Q: What does GGA-PBEsol give for the band of the umbrella of CH3 bonded to N (one mode per cell) at the reacting site after the step N-Hf(NH2)(NEtMe)2* + NH3 → N-Hf(NH2)2(NEtMe)* + HNEtMe (earlier: Hf(NEtMe)4 binds at N-H and loses NEtMe as HNEtMe, then NH3 replaces the grafted group's NEtMe with NH2, releasing HNEtMe) on β-Si3N4(0001) (NH2: 6.0 nm⁻², NH: 6.0 nm⁻²) (in-plane cell area of 1.5 nm²) (remark: such values missed their lab check in r2SCAN+rVV10; the product may have lower forms)?
A: The ν̃_harm is 1373 cm-1.

Task: estimate the GGA-PBEsol result for the band of the Hf-O stretch of OH bonded to Hf (mixed with the bend of OH bonded to Hf; the 2nd highest in wavenumber of 3 such; one mode per cell) at the reacting site before the step Hf-O-H* + InMe3 → Hf-O-InMe2* + CH4 (earlier: HfCl4 binds at O-H and loses Cl as HCl, then H2O replaces the grafted group's Cl with OH, releasing HCl (three times)) on low-cristobalite SiO2(101) (single-silanol coverage: 4.9 nm⁻²) (in-plane cell area of 1.6 nm²) (remark: such values missed their lab check in r2SCAN+rVV10; less sure, as it couples to atoms that were held).
Answer: ν̃_harm 617 cm-1

Q: What does r²SCAN+rVV10 give for the band of the C-H stretch of CH3 bonded to N (the 3rd highest in wavenumber of 3 such; one mode per cell) at the reacting site after the step Ti(NMe2)4 → Ti(NMe2)3* + NMe2* on Ru(0001), with a quarter layer of O in hcp hollows (2×2) (1.0 nm² cell) (remark: such values missed their lab check in r2SCAN+rVV10; the product may have lower forms)?
A: The ν̃_harm is 2631 cm-1, the anharmonic frequency (Morse estimate) is 2450 cm-1 and the harmonic frequency ω of the deuterated analog (D for H) is 1916 cm-1.

Task: estimate the rev-vdW-DF2 result for the band of the rock of CH3 bonded to C (the 2nd highest in wavenumber of 3 such; 2 modes per cell) at the reacting site before the step O-SiH2(NHtBu)* + H2O → O-SiH2(OH)* + tBuNH2 (earlier: SiH2(NHtBu)2 binds at O-H and loses NHtBu as tBuNH2) on amorphous InGaZnO4 with 6.9 OH per nm² (1.2 nm² cell) (remark: such values missed their lab check in r2SCAN+rVV10; one small patch, and a learned potential made the glass).
Answer: intensity-weighted average harmonic wavenumber 1026 cm-1

Task: estimate the GGA-PBEsol result for the band of the bend of SH bonded to Ge (3 modes per cell) at the reacting site before the step S-H* + Hf(NMe2)4 → S-Hf(NMe2)3* + HNMe2 on germanium (100)-(2×1) surface with one SH group and one hydrogen atom per dimer and the groups lined up on one side of the row (in-plane cell area of 1.3 nm²).
Answer: intensity-weighted average harmonic wavenumber 696 cm-1

Task: estimate the r²SCAN+rVV10 result for the band of the skeletal bend at N bonded to two C and two Zr (mixed with the antisymmetric Zr-N stretch of N bonded to two C and two Zr; skeletal bend at Zr bonded to N and six O; the lower in wavenumber of 2 such; one mode per cell) at the reacting site after the step SiMe3(NMe2) → SiMe3* + NMe2* on bare m-ZrO2(-111) (in-plane cell area of 1.3 nm²) (remark: such values missed their lab check in r2SCAN+rVV10; the product may have lower forms; less sure, as it couples to atoms that were held).
Answer: ν̃_harm 374 cm-1 and harmonic frequency ω of the deuterated analog (D for H) 344 cm-1

Task: estimate the GGA-PBEsol result for the band of the antisymmetric Si-B stretch of BH2 bonded to two Si (mixed with the motion of the slab's own bonds; one mode per cell) at the reacting site after the step B2H6(g) → BH3* + BH3(g) (at the two atoms of one dimer (bare Si and bare Si)) on otherwise H-terminated Si0.25Ge0.75(001)-(2×1) (in-plane cell area of 2.5 nm²) (remark: the product may have lower forms).
Answer: ν̃_harm 415 cm-1

Q: What does GGA-PBEsol give for the band of the Si-Si stretch of SiH2 bonded to two Si (mixed with the Si-Si stretch of SiH3 bonded to Si; one mode per cell) at the reacting site before the step Si2H5* → SiH* + SiH4(g) (at two bonded surface atoms (Si-Si2H5 and Si-H)) on otherwise H-covered Si(110) (1.3 nm² cell) (remark: less sure, as it couples to atoms that were held)?
A: The ν̃_harm is 449 cm-1.

Q: What does rev-vdW-DF2 give for the band of the Al-Cl stretch of Cl bonded to Al and Mo (3 modes per cell) at the reacting site after the step MoOCl4 → MoOCl3* + Cl* on bare Al(111) (1.1 nm² cell) (remark: such values missed their lab check in r2SCAN+rVV10; the product may have lower forms)?
A: The intensity-weighted average harmonic wavenumber is 305 cm-1.

Task: estimate the RPBE at r²SCAN's lattice result for a pair made of vanadium replacing Si and C on the Si site in 4H-SiC (4H polytype, charge +1, Cs symmetry, local vibrational mode: the 3rd highest of 6 found about its light atoms, in a phonon gap) (remark: its lab check passed, but had no case like this; the defect has a further local mode, which wasn't calculated).
Answer: ν_harm 713 cm-1

Task: estimate the rev-vdW-DF2 result for the band of the twist of CH2 bonded to two C (mixed with the wag of CH2 bonded to two C; C-C stretch of CH2 bonded to two C; the higher in wavenumber of 2 such; 2 modes per cell) at the reacting site after the step Ru(chd)(CO)3 → Ru(chd)(CO)2* + CO (chd = 1,3-cyclohexadiene) on hydroxyl-covered (0001) face of alpha-Al2O3 with 15.3 bridged OH groups/nm² (in-plane cell area of 1.4 nm²) (remark: such values missed their lab check in r2SCAN+rVV10; the product may have lower forms).
Answer: intensity-weighted average harmonic wavenumber 1234 cm-1

Q: What does rev-vdW-DF2 give for the band of the bend of OH bonded to two Hf (the highest in wavenumber of 6 such; one mode per cell) on OH-terminated amorphous HfO2 (6.7 OH nm⁻²) (in-plane cell area of 1.2 nm²) (remark: such values missed their lab check in r2SCAN+rVV10; one small patch, and a learned potential made the glass)?
A: The ν̃_harm is 1281 cm-1.

Q: What does PBEsol at r²SCAN's lattice give for the H(i)–Zr(Ga) complex in monoclinic Ga2O3 (charge 0, at a 6-fold site of Ga, Cs symmetry, local vibrational mode: the 3rd highest of 3)?
A: The harmonic wavenumber for a supercell of 80 lattice sites with single-k-point sampling is 1110 cm-1.

Task: estimate the r²SCAN+rVV10 result for a gain peak (mostly the antisymmetric C-H stretch of CH3 bonded to Si) in the infrared difference spectrum (after less before, reacting groups only, field normal to the surface, 20 cm-1 line width) of the step SiH3CH3(g) → SiH2CH3* + H* (at the two atoms of one dimer (bare Si and bare Si)) on 2×1 reconstruction of clean Si0.5Ge0.5(001) (in-plane cell area of 2.5 nm²) (remark: the product may have lower forms).
Answer: ν̃_harm 3105 cm-1

Q: What does RPBE at r²SCAN's lattice give for N on O's site next to Si on Hf's site in HfZrO4 in Pc (polar orthorhombic phase, Hf and Zr in alternate (001) planes, charge -1, at a 4-fold site of O, C1 symmetry, local vibrational mode: the highest of 3, mainly a stretch of Si-N) (remark: its lab check passed, but had no case like this)?
A: The ν_harm is 992 cm-1.

Task: estimate the r²SCAN+rVV10 result for a gain peak (mostly the O-H stretch of weakly hydrogen-bonded OH bonded to Ga) in the infrared difference spectrum (after less before, reacting groups only, field normal to the surface, 20 cm-1 line width) of the step O-H* + MoO2Cl2 → O-MoO2Cl* + HCl on OH/H-terminated GaAs(110) (one OH on each surface Ga, one H on each surface As) (in-plane cell area of 1.4 nm²) (remark: the product may have lower forms).
Answer: ν̃_harm 3709 cm-1

Task: estimate the HSE06 at r²SCAN's lattice result for Ga on Zn's site next to Na on Zn's site in wurtzite ZnO in P63mc (charge 0, C1 symmetry, local vibrational mode: the 3rd highest of 3 found about its light atoms, mostly of atoms other than the defect's Na) (remark: its lab check passed, but had no case like this; the defect has a further local mode, which wasn't calculated; may lie within the host's longitudinal optical band).
Answer: ν_harm 607 cm-1

Task: estimate the r²SCAN result for the Si(La)–N(O) complex in hexagonal La2O3 (charge +3, at a 4-fold site of O, C1 symmetry, local vibrational mode: the 3rd highest of 5, mainly a stretch of O-Si) (remark: its lab check passed, but had no case like this).
Answer: ν_harm 857 cm-1, ω_harm (defect ²⁸Si → ³⁰Si) 847 cm-1 and harmonic frequency ω with an O atom 1.65 Å away from the defect's Si labeled as ¹⁸O instead of ¹⁶O 822 cm-1

Q: What does HSE06 at r²SCAN's lattice give for the H(i)–Be(B) complex in zinc-blende BAs (charge 0, Cs symmetry, local vibrational mode: the 3rd highest of 5) (remark: may lie within the host's longitudinal optical band)?
A: The harmonic wavenumber for a supercell of 64 lattice sites with single-k-point sampling is 761 cm-1.

Task: estimate the r²SCAN result for the Ge(Al)–Be(Al) complex in 2H-AlN (charge +1, C1 symmetry, local vibrational mode: the only one, in a phonon gap) (remark: its lab check passed, but had no case like this).
Answer: ν_harm 595 cm-1

Q: What does GGA-PBEsol give for the band of the antisymmetric C-H stretch of CH3 bonded to Mo and Si (2 modes per cell) at the reacting site before the step F* + SiMe3* → SiMe3F (earlier: SiMe3F dissociates at its bond to F) on adsorbate-free Mo(110) (in-plane cell area of 1.1 nm²) (remark: such values missed their lab check in r2SCAN+rVV10)?
A: The intensity-weighted average harmonic wavenumber is 3043 cm-1.

Q: What does PBEsol at r²SCAN's lattice give for the N(i)–N(i) complex in hexagonal GaN (charge 0, C1 symmetry, local vibrational mode: the 2nd highest of 7 found about its light atoms, mainly a stretch of N-N)?
A: The ν_harm is 1198 cm-1.

Q: What does RPBE at r²SCAN's lattice give for P on In's site in zinc-blende InP in F-43m (charge +1, Td symmetry, local vibrational mode: the 2nd highest of 4, mostly of atoms other than the defect's P, 3-fold degenerate, in a phonon gap) (remark: its lab check passed, but had no case like this; the structure changed as it relaxed; the cell may be too small)?
A: The harmonic wavenumber for a supercell of 64 lattice sites with single-k-point sampling is 278 cm-1.

Task: estimate the HSE06 at r²SCAN's lattice result for a vacancy of Y next to interstitial H in cubic Y2O3 in Ia-3 (charge -2, C1 symmetry, local vibrational mode: the 2nd highest of 3 found about its light atoms, a bend or wag of H across its bond to O).
Answer: ν_harm 844 cm-1